DFT results

According to LDA, Sn substituting for In in Mg5ZnIn2 (C2/m) (1 in 8) has a DOS within ~0.4 eV of EF of 0.366 states/eV per atom. At the HSE level, neutral antisite Zn on the Co sublattice (ZnCo) in Ga2ZnCoSc4 (R-3m) (32-atom cell) shows a DOS within ~0.4 eV of EF of 0.370 states/eV per atom, a spin polarisation in the vicinity of the Fermi level of 4.45 %, a total spin moment ms of the cell of 1.384 Bohr magnetons and a maximum local spin moment of 1.876 Bohr magnetons. At the GGA-PBEsol level, neutral antisite Pt on the Sb sublattice (PtSb) in Pt7Sb (Fm-3m) (32-atom cell) shows a DOS within ~0.4 eV of EF of 1.188 states/eV per atom. At the LDA level, a neutral Mg vacancy (VMg) (next to 4 Ga and 8 Mg) in GaMg2 (R32) (24-atom cell) shows a DOS within ~0.4 eV of EF of 0.363 states/eV per atom. According to GGA-PBEsol, an As dopant on a Co site (AsCo) in cubic Laves phase Co2Nb (1 in 16) has a DOS within ~0.4 eV of EF of 1.408 states/eV per atom. At the GGA-PBEsol level, Pt2AsN3 (P2_1) shows a DOS within ~0.4 eV of EF of 0.174 states/eV per atom. According to r²SCAN, a neutral Cu vacancy (VCu) (site 5 of 6) in ordered Mg0.75Zn0.25Cu2 (Cm) (36-atom cell) has a DOS within ~0.4 eV of EF of 0.348 states/eV per atom. According to r2SCAN+rVV10, NiCo7B8 (Pm) (remark: doubtful: the average over energy may be far from the value at the Fermi level itself, and can even change the other way) has a DOS within ~0.4 eV of EF of 0.300 states/eV per atom. At the HSE level, a Sb dopant on a W site (SbW) in Al5W (P6_322) (1 in 8) shows a DOS within ~0.4 eV of EF of 0.259 states/eV per atom. At the r²SCAN level, Ti12Zr6O (R-3m) shows a DOS within ~0.4 eV of EF of 1.074 states/eV per atom. According to GGA-PBEsol, a neutral Al-on-Ag antisite in Ta2AgAl3 (P63/mmc) (36-atom cell) has a DOS within ~0.4 eV of EF of 0.303 states/eV per atom. According to r2SCAN+D3(BJ), neutral B at an interstitial site (B_i) in Hf2InSc3N6 (Pm) (24-atom cell) has a DOS within ~0.4 eV of EF of 0.198 states/eV per atom. At the mBEEF level, Sn substituting for Ag (site 1 of 2) in 4H-Ag (P63/mmc) (1 in 36) (remark: doubtful) shows a DOS within ~0.4 eV of EF of 0.251 states/eV per atom. According to optPBE-vdW, a neutral Pt vacancy (site 2 of 4) in Pt2GeSi (Pmc21) (32-atom cell) has a DOS within ~0.4 eV of EF of 0.275 states/eV per atom. According to r2SCAN+SOC, a Pt dopant on a Rh site (PtRh) (site 2 of 2) in RhNb (P2/m) (1 in 12) has a DOS within ~0.4 eV of EF of 0.899 states/eV per atom. According to HSE, a neutral La vacancy in LaFeSi3 (I4mm) (25-atom cell) (remark: doubtful: the average over energy may be far from the value at the Fermi level itself, and can even change the other way) has a DOS within ~0.4 eV of EF of 0.375 states/eV per atom. At the GGA-PBEsol level, neutral O at an interstitial site (O_i) in Rh3Cr2 (I4/mmm) (25-atom cell) shows a DOS within ~0.4 eV of EF of 0.957 states/eV per atom. According to WC, a neutral Ga vacancy (VGa) (next to 8 Ga, 2 Sr and 2 Zn) in Ga9Zn3Sr (P-1) (26-atom cell) has a DOS within ~0.4 eV of EF of 0.354 states/eV per atom. According to LDA, WTaS3Te (P1) has a DOS within ~0.4 eV of EF of 0.462 states/eV per atom. According to HSE12s, a neutral Sn vacancy (next to 2 S and 4 Te) in HfSnS2Te2 (Cm) (36-atom cell) (remark: doubtful: the average over energy may be far from the value at the Fermi level itself, and can even change the other way) has a DOS within ~0.4 eV of EF of 0.137 states/eV per atom. At the HSE level, neutral antisite Al on the Mg sublattice (AlMg) in AlNi2Mg (Fm-3m) (32-atom cell) shows a DOS within ~0.4 eV of EF of 0.405 states/eV per atom. At the GGA-PBEsol level, a neutral Mo-on-Al antisite (next to 6 Al, 2 Cu, 2 Mo and 2 W) in WMo3Cu2Al10 (Cmmm) (32-atom cell) shows a DOS within ~0.4 eV of EF of 0.343 states/eV per atom. According to HSE, Ni5Pt2Fe3 (P4/mmm) has a DOS within ~0.4 eV of EF of 0.427 states/eV per atom, a spin polarisation in the vicinity of the Fermi level of -45.03 % and a maximum local spin moment of 3.383 Bohr magnetons. According to HSE, Cu5SnAs (P4/mmm) has a DOS within ~0.4 eV of EF of 0.211 states/eV per atom. According to r²SCAN, a Mg dopant on a Bi site (MgBi) in Bi4Au2Ba (P4_2/mnm) (12.5% Mg) has a DOS within ~0.4 eV of EF of 0.406 states/eV per atom. According to OFR2, a neutral As vacancy (VAs) in NiNb4As (P4/mcc) (24-atom cell) has a DOS within ~0.4 eV of EF of 1.027 states/eV per atom. At the r²SCAN level, an In dopant on an Ag site (InAg) in AlAg2Ba (P6_3/mmc) (1 in 16) shows a DOS within ~0.4 eV of EF of 0.520 states/eV per atom. According to r²SCAN, a Zn dopant on a Fe site (ZnFe) (site 2 of 3) in CoFe3 (C2/m) (1 in 24) has a DOS within ~0.4 eV of EF of 0.446 states/eV per atom, a spin polarisation in the vicinity of the Fermi level of -39.64 %, a total spin moment ms of the cell of 75.38 Bohr magnetons and a maximum local spin moment of 2.890 Bohr magnetons. According to rev-vdW-DF2, Sn substituting for Ga (12-fold site) in AgGa6 (P4/mmm) (1 in 24) has a DOS within ~0.4 eV of EF of 0.374 states/eV per atom. According to vdW-DF3-opt1, ScNbP (Pnma) has a DOS within ~0.4 eV of EF of 0.508 states/eV per atom. According to optB86b-vdW, CaRhFeAsP (C2) has a DOS within ~0.4 eV of EF of 0.578 states/eV per atom. According to rev-vdW-DF2, SnReS3Se (C2/m) has a DOS within ~0.4 eV of EF of 0.306 states/eV per atom.